p-OSG (SiCOH) with 2 CH3 per 3 Si (cell composition Si27C18O45H54), one NO molecule, bottleneck of one cell, d(center–nearest atom) = 2.99 Å in the unperturbed host, guest–host d_min = 2.86 Å for N···H / transition-state theory on r²SCAN+rVV10 (remark: not checked against measurements; the glass is a bond-switching model; the search can miss sites where the gas takes an electron or reacts; a lower path may be missing; the top is approximate, as no saddle converged; uncertain by an order of magnitude or more; a real film may be far more permeable) / common logarithm of that cell's permeation coefficient in mol/(m s Pa) for a dilute gas at 25 °C -11.7 / common logarithm of that cell's permeation coefficient in mol/(m s Pa) for a dilute gas at 200 °C -12.1 / common logarithm of that cell's permeation coefficient in mol/(m s Pa) for a dilute gas at 400 °C -12.3
a-Y2Si2O7, one Ar atom, at one cell's bottleneck, in a ring of 2 Y, 3 Si and 5 O atoms, centred 1.6 Å from the nearest atom of the undisturbed glass, closest contact Ar to O 2.55 Å / transition-state theory on r²SCAN+rVV10 (remark: not checked against measurements; a learned potential made the glass; bonds of the glass change; a lower path may be missing; uncertain by an order of magnitude or more; a real film may be far more permeable) / common logarithm of that cell's permeation coefficient in mol/(m s Pa) for a dilute gas at 25 °C -66.6 / common logarithm of that cell's permeation coefficient in mol/(m s Pa) for a dilute gas at 200 °C -47.3 / common logarithm of that cell's permeation coefficient in mol/(m s Pa) for a dilute gas at 400 °C -37.5 / common logarithm of that cell's permeation coefficient in mol/(m s Pa) for a dilute gas at 900 °C -27.6
a-GeO2, one HF molecule, bottleneck of one cell, d(center–nearest atom) = 1.33 Å in the unperturbed host, guest–host d_min = 1.31 Å for H···O / transition-state theory on r²SCAN+rVV10 (remark: not checked against measurements; a learned potential made the glass; may hold only below about 10^1 Pa; the gas reacts beyond the saddle; one of the path's saddles is unconfirmed, so the barrier may be too low; uncertain by an order of magnitude or more; a real film may be far more permeable) / common logarithm of that cell's permeation coefficient in mol/(m s Pa) for a dilute gas at 25 °C -17.9
a-Na2Si2O5, one triplet O2 molecule, at one cell's bottleneck, in a ring of 3 Na, 3 Si and 6 O atoms, centred 1.8 Å from the nearest atom of the undisturbed glass, closest contact O to Na 2.35 Å / transition-state theory on r²SCAN+rVV10 (remark: not checked against measurements; a learned potential made the glass; bonds of the glass change; the search can miss sites where the gas takes an electron or reacts; one of the path's saddles is unconfirmed, so the barrier may be too low; uncertain by an order of magnitude or more; a real film may be far more permeable) / common logarithm of that cell's permeation coefficient in mol/(m s Pa) for a dilute gas at 25 °C -27.9 / common logarithm of that cell's permeation coefficient in mol/(m s Pa) for a dilute gas at 200 °C -23.2 / common logarithm of that cell's permeation coefficient in mol/(m s Pa) for a dilute gas at 400 °C -20.7
a-Si4O5N2, one H2 molecule, at one cell's bottleneck, in a ring of 7 Si, 4 N and 3 O atoms, centred 2.22 Å from the nearest atom of the undisturbed glass, closest contact H to O 2.25 Å / transition-state theory on r²SCAN+rVV10 (remark: not checked against measurements; a learned potential made the glass; uncertain by an order of magnitude or more; a real film may be far more permeable) / common logarithm of that cell's permeation coefficient in mol/(m s Pa) for a dilute gas at 25 °C -18.8 / common logarithm of that cell's permeation coefficient in mol/(m s Pa) for a dilute gas at 200 °C -16.7 / common logarithm of that cell's permeation coefficient in mol/(m s Pa) for a dilute gas at 400 °C -15.6 / common logarithm of that cell's permeation coefficient in mol/(m s Pa) for a dilute gas at 900 °C -14.4
a-MgSiO3, one N2 molecule, at one cell's bottleneck, in a ring of 3 Mg, 3 Si and 6 O atoms, centred 1.86 Å from the nearest atom of the undisturbed glass, closest contact N to O 2.41 Å / transition-state theory on r²SCAN+rVV10 (remark: not checked against measurements; a learned potential made the glass; bonds of the glass change; one of the path's saddles is unconfirmed, so the barrier may be too low; a lower path may be missing; uncertain by an order of magnitude or more; a real film may be far more permeable) / common logarithm of that cell's permeation coefficient in mol/(m s Pa) for a dilute gas at 25 °C -75.7 / common logarithm of that cell's permeation coefficient in mol/(m s Pa) for a dilute gas at 200 °C -53.4 / common logarithm of that cell's permeation coefficient in mol/(m s Pa) for a dilute gas at 400 °C -42.0 / common logarithm of that cell's permeation coefficient in mol/(m s Pa) for a dilute gas at 900 °C -30.4
amorphous TiO2, one N2 molecule, at one cell's bottleneck, in a ring of 5 Ti and 5 O atoms, centred 1.59 Å from the nearest atom of the undisturbed glass, closest contact N to O 2.25 Å / transition-state theory on r²SCAN+rVV10 (remark: not checked against measurements; a learned potential made the glass; bonds of the glass change; uncertain by an order of magnitude or more; a real film may be far more permeable) / common logarithm of that cell's permeation coefficient in mol/(m s Pa) for a dilute gas at 25 °C -70.9 / common logarithm of that cell's permeation coefficient in mol/(m s Pa) for a dilute gas at 200 °C -50.5 / common logarithm of that cell's permeation coefficient in mol/(m s Pa) for a dilute gas at 400 °C -40.1
a-GeSe, one He atom / transition-state theory on r²SCAN on r²SCAN+rVV10 geometries (remark: not checked against measurements; a learned potential made the glass; uncertain by an order of magnitude or more; a real film may be far more permeable) / decadic logarithm of the gas permeability coefficient in mol/(m s Pa), low-concentration limit, 25 °C, median of 5 model cells -25.4 / decadic logarithm of the gas permeability coefficient in mol/(m s Pa), low-concentration limit, 200 °C, median of 5 model cells -20.9 / decadic logarithm of the gas permeability coefficient in mol/(m s Pa), low-concentration limit, 400 °C, median of 5 model cells -18.7
a-SiO2 (normal density, bond-switching model), one HF molecule, at one cell's bottleneck, in a ring of 7 Si and 7 O atoms, centred 2.41 Å from the nearest atom of the undisturbed glass, closest contact H to O 1.66 Å / transition-state theory on r²SCAN+rVV10 (remark: not checked against measurements; the glass is a bond-switching model; may hold only below about 10^3 Pa; uncertain by an order of magnitude or more; a real film may be far more permeable) / common logarithm of that cell's permeation coefficient in mol/(m s Pa) for a dilute gas at 25 °C -12.6
a-Al2O3, one triplet O2 molecule, at one cell's bottleneck, in a ring of 5 Al and 5 O atoms, centred 1.92 Å from the nearest atom of the undisturbed glass, closest contact O to Al 2.14 Å / transition-state theory on r²SCAN+rVV10 (remark: not checked against measurements; a learned potential made the glass; the search can miss sites where the gas takes an electron or reacts; for the intact gas, which may also react with the glass; the gas is partly an ion, which semilocal DFT favours; some of the gas's spin passes to the glass; a lower path may be missing; uncertain by an order of magnitude or more; a real film may be far more permeable) / common logarithm of that cell's permeation coefficient in mol/(m s Pa) for a dilute gas at 25 °C -80.6 / common logarithm of that cell's permeation coefficient in mol/(m s Pa) for a dilute gas at 200 °C -56.8 / common logarithm of that cell's permeation coefficient in mol/(m s Pa) for a dilute gas at 400 °C -44.6
amorphous ZrSiO4, one H2O molecule, at one cell's bottleneck, in a ring of 4 Zr, 3 Si and 7 O atoms, centred 1.6 Å from the nearest atom of the undisturbed glass, closest contact H to O 1.71 Å / transition-state theory on r²SCAN+rVV10 (remark: not checked against measurements; a learned potential made the glass; for the intact gas, which may also react with the glass; uncertain by an order of magnitude or more; a real film may be far more permeable) / common logarithm of that cell's permeation coefficient in mol/(m s Pa) for a dilute gas at 200 °C -21.9 / common logarithm of that cell's permeation coefficient in mol/(m s Pa) for a dilute gas at 400 °C -20.1 / common logarithm of that cell's permeation coefficient in mol/(m s Pa) for a dilute gas at 900 °C -18.1
a-Ta2O5, one Kr atom, at one cell's bottleneck, in a ring of 8 Ta and 8 O atoms, centred 1.63 Å from the nearest atom of the undisturbed glass, closest contact Kr to O 2.58 Å / transition-state theory on r²SCAN+rVV10 (remark: not checked against measurements; a learned potential made the glass; bonds of the glass change; uncertain by an order of magnitude or more; a real film may be far more permeable) / common logarithm of that cell's permeation coefficient in mol/(m s Pa) for a dilute gas at 25 °C -77.4 / common logarithm of that cell's permeation coefficient in mol/(m s Pa) for a dilute gas at 200 °C -54.2 / common logarithm of that cell's permeation coefficient in mol/(m s Pa) for a dilute gas at 400 °C -42.4
a-GeS2, one HCl molecule / transition-state theory on r²SCAN+rVV10 (remark: not checked against measurements; a learned potential made the glass; may hold only below about 10^4 Pa; for the intact gas, which may also react with the glass; may be too low, as a cell with no path isn't counted; uncertain by an order of magnitude or more; a real film may be far more permeable; in some cells the top is approximate, as no saddle converged) / decadic logarithm of the gas permeability coefficient in mol/(m s Pa), low-concentration limit, 25 °C, median of 4 model cells -21.9
a-TiSi2O6, one Xe atom, at one cell's bottleneck, in a ring of 2 Ti, 4 Si and 6 O atoms, centred 1.86 Å from the nearest atom of the undisturbed glass, closest contact Xe to O 2.79 Å / transition-state theory on r²SCAN+rVV10 (remark: not checked against measurements; a learned potential made the glass; uncertain by an order of magnitude or more; a real film may be far more permeable) / common logarithm of that cell's permeation coefficient in mol/(m s Pa) for a dilute gas at 25 °C -69.4 / common logarithm of that cell's permeation coefficient in mol/(m s Pa) for a dilute gas at 200 °C -49.2 / common logarithm of that cell's permeation coefficient in mol/(m s Pa) for a dilute gas at 400 °C -38.9 / common logarithm of that cell's permeation coefficient in mol/(m s Pa) for a dilute gas at 900 °C -28.6
amorphous Nb2O5, one Kr atom, at one cell's bottleneck, in a ring of 6 Nb and 6 O atoms, centred 2.06 Å from the nearest atom of the undisturbed glass, closest contact Kr to O 2.77 Å / transition-state theory on r²SCAN+rVV10 (remark: not checked against measurements; a learned potential made the glass; bonds of the glass change; uncertain by an order of magnitude or more; a real film may be far more permeable) / common logarithm of that cell's permeation coefficient in mol/(m s Pa) for a dilute gas at 25 °C -37.3 / common logarithm of that cell's permeation coefficient in mol/(m s Pa) for a dilute gas at 200 °C -28.8 / common logarithm of that cell's permeation coefficient in mol/(m s Pa) for a dilute gas at 400 °C -24.6
hydrogenated amorphous silicon, with 10% H (modelled as H12Si108), one NH3 molecule, at one cell's bottleneck, in a ring of 16 Si atoms, centred 0.81 Å from the nearest atom of the undisturbed glass, closest contact H to H 1.64 Å / transition-state theory on r²SCAN+rVV10 (remark: not checked against measurements; a learned potential made the glass; may hold only below about 10^-5 Pa; for the intact gas, which may also react with the glass; uncertain by an order of magnitude or more; a real film may be far more permeable) / common logarithm of that cell's permeation coefficient in mol/(m s Pa) for a dilute gas at 25 °C -35.4
a-MgAl2O4, one Ar atom / transition-state theory on PBE0-D3(BJ) on r²SCAN+rVV10 geometries (remark: not checked against measurements; a learned potential made the glass; uncertain by an order of magnitude or more; a real film may be far more permeable; in some cells a lower path may be missing) / decadic logarithm of the gas permeability coefficient in mol/(m s Pa), low-concentration limit, 25 °C, median of 5 model cells -89.2 / decadic logarithm of the gas permeability coefficient in mol/(m s Pa), low-concentration limit, 200 °C, median of 5 model cells -61.4 / decadic logarithm of the gas permeability coefficient in mol/(m s Pa), low-concentration limit, 400 °C, median of 5 model cells -47.3
a-InGaZnO4, one Ar atom / transition-state theory on PBE0-D3(BJ) on r²SCAN+rVV10 geometries (remark: not checked against measurements; a learned potential made the glass; uncertain by an order of magnitude or more; a real film may be far more permeable; in some cells the gas only turns or shifts at the saddle, or the barrier is only a lower bound for its path, or a lower path may be missing, or the top is approximate, as no saddle converged, or one of the path's saddles is unconfirmed, so the barrier may be too low) / decadic logarithm of the gas permeability coefficient in mol/(m s Pa), low-concentration limit, 25 °C, median of 5 model cells -86.4 / decadic logarithm of the gas permeability coefficient in mol/(m s Pa), low-concentration limit, 200 °C, median of 5 model cells -59.8 / decadic logarithm of the gas permeability coefficient in mol/(m s Pa), low-concentration limit, 400 °C, median of 5 model cells -46.3
amorphous Ga2O3, one Ar atom / transition-state theory on r²SCAN on r²SCAN+rVV10 geometries (remark: not checked against measurements; a learned potential made the glass; uncertain by an order of magnitude or more; a real film may be far more permeable; in some cells a lower path may be missing, or the top is approximate, as no saddle converged, or one of the path's saddles is unconfirmed, so the barrier may be too low, or what the saddle joins is unconfirmed) / decadic logarithm of the gas permeability coefficient in mol/(m s Pa), low-concentration limit, 25 °C, median of 5 model cells -89.0 / decadic logarithm of the gas permeability coefficient in mol/(m s Pa), low-concentration limit, 200 °C, median of 5 model cells -61.4 / decadic logarithm of the gas permeability coefficient in mol/(m s Pa), low-concentration limit, 400 °C, median of 5 model cells -47.4
amorphous SiOₓ with x = 1.75 (modelled as Si40O70), one triplet O2 molecule / transition-state theory on r²SCAN on r²SCAN+rVV10 geometries (remark: not checked against measurements; the glass is a bond-switching model; the search can miss sites where the gas takes an electron or reacts; uncertain by an order of magnitude or more; a real film may be far more permeable) / decadic logarithm of the gas permeability coefficient in mol/(m s Pa), low-concentration limit, 200 °C, median of 5 model cells -25.9 / decadic logarithm of the gas permeability coefficient in mol/(m s Pa), low-concentration limit, 400 °C, median of 5 model cells -22.6 / decadic logarithm of the gas permeability coefficient in mol/(m s Pa), low-concentration limit, 900 °C, median of 5 model cells -19.2
a-As2Se3, one CH4 molecule, at one cell's bottleneck, in a ring of 6 As and 5 Se atoms, centred 2.08 Å from the nearest atom of the undisturbed glass, closest contact H to As 2.60 Å / transition-state theory on r²SCAN+rVV10 (remark: not checked against measurements; a learned potential made the glass; one of the path's saddles is unconfirmed, so the barrier may be too low; a lower path may be missing; uncertain by an order of magnitude or more; a real film may be far more permeable) / common logarithm of that cell's permeation coefficient in mol/(m s Pa) for a dilute gas at 25 °C -37.4 / common logarithm of that cell's permeation coefficient in mol/(m s Pa) for a dilute gas at 200 °C -29.2 / common logarithm of that cell's permeation coefficient in mol/(m s Pa) for a dilute gas at 400 °C -24.9
borosilicate glass (Si30B8O72 model, Si:B = 15:4), one N2 molecule / transition-state theory on r²SCAN+rVV10 (remark: not checked against measurements; the glass is a bond-switching model; uncertain by an order of magnitude or more; a real film may be far more permeable) / decadic logarithm of the gas permeability coefficient in mol/(m s Pa), low-concentration limit, 200 °C, median of 5 model cells -22.6 / decadic logarithm of the gas permeability coefficient in mol/(m s Pa), low-concentration limit, 400 °C, median of 5 model cells -20.1 / decadic logarithm of the gas permeability coefficient in mol/(m s Pa), low-concentration limit, 900 °C, median of 5 model cells -17.5
amorphous CaMgSi2O6, one N2 molecule, at one cell's bottleneck, in a ring of 2 Ca, 1 Mg, 4 Si and 7 O atoms, centred 2.17 Å from the nearest atom of the undisturbed glass, closest contact N to O 2.43 Å / transition-state theory on r²SCAN+rVV10 (remark: not checked against measurements; a learned potential made the glass; bonds of the glass change; uncertain by an order of magnitude or more; a real film may be far more permeable) / common logarithm of that cell's permeation coefficient in mol/(m s Pa) for a dilute gas at 25 °C -44.1 / common logarithm of that cell's permeation coefficient in mol/(m s Pa) for a dilute gas at 200 °C -33.5 / common logarithm of that cell's permeation coefficient in mol/(m s Pa) for a dilute gas at 400 °C -28.1 / common logarithm of that cell's permeation coefficient in mol/(m s Pa) for a dilute gas at 900 °C -22.5
hydrogenated amorphous silicon carbon nitride (SiCN:H) with 21 at.% H (model composition Si46N32C26H28), one H2O molecule, at one cell's bottleneck, in a ring of 10 Si, 6 C and 4 N atoms, centred 1.71 Å from the nearest atom of the undisturbed glass, closest contact H to H 1.60 Å / transition-state theory on r²SCAN+rVV10 (remark: not checked against measurements; the glass is a bond-switching model; for the intact gas, which may also react with the glass; uncertain by an order of magnitude or more; a real film may be far more permeable) / common logarithm of that cell's permeation coefficient in mol/(m s Pa) for a dilute gas at 200 °C -15.8 / common logarithm of that cell's permeation coefficient in mol/(m s Pa) for a dilute gas at 400 °C -15.7
amorphous SiOₓ with x = 1.5 (modelled as Si44O66), one Ar atom / transition-state theory on r²SCAN on r²SCAN+rVV10 geometries (remark: not checked against measurements; the glass is a bond-switching model; uncertain by an order of magnitude or more; a real film may be far more permeable; in some cells the top is approximate, as no saddle converged) / decadic logarithm of the gas permeability coefficient in mol/(m s Pa), low-concentration limit, 25 °C, median of 5 model cells -40.2 / decadic logarithm of the gas permeability coefficient in mol/(m s Pa), low-concentration limit, 200 °C, median of 5 model cells -30.6 / decadic logarithm of the gas permeability coefficient in mol/(m s Pa), low-concentration limit, 400 °C, median of 5 model cells -25.7 / decadic logarithm of the gas permeability coefficient in mol/(m s Pa), low-concentration limit, 900 °C, median of 5 model cells -20.8
a-Al3O3N, one Kr atom, bottleneck of one cell, d(center–nearest atom) = 2 Å in the unperturbed host, guest–host d_min = 2.44 Å for Kr···Al / transition-state theory on r²SCAN+rVV10 (remark: not checked against measurements; a learned potential made the glass; bonds of the glass change; what the saddle joins is unconfirmed; the top is approximate, as no saddle converged; uncertain by an order of magnitude or more; a real film may be far more permeable) / common logarithm of that cell's permeation coefficient in mol/(m s Pa) for a dilute gas at 25 °C -117.2 / common logarithm of that cell's permeation coefficient in mol/(m s Pa) for a dilute gas at 200 °C -79.3 / common logarithm of that cell's permeation coefficient in mol/(m s Pa) for a dilute gas at 400 °C -60.1